Compound	Case	Theory	Remark	Log10 of the net rate per site in s⁻¹, ignoring competing reactions (150 °C)	Log10 of the net rate per site in s⁻¹, ignoring competing reactions (250 °C)	Log10 of the net rate per site in s⁻¹, ignoring competing reactions (350 °C)
a-HfO₂ (F coverage: 6.7 nm⁻²)	reaction [C6H6N]H* + Ru(EtCp)2 → [C6H6N]Ru(EtCp)* + EtCpH (Ru(EtCp)2 = bis(ethylcyclopentadienyl)ruthenium) at a full inhibitor layer of aniline (bound by aniline → aniline*; 3.3 per nm²), surface cell area 1.19 nm², p = 10 Pa	transition-state theory on r2SCAN+rVV10	not checked against measurements; a higher saddle may lie on the way; a spectator ligand has slipped on or left its metal; one patch of a glass that a learned potential made; the slab has a lower form; with estimated vibrations	-44.1	-35.9	-30.3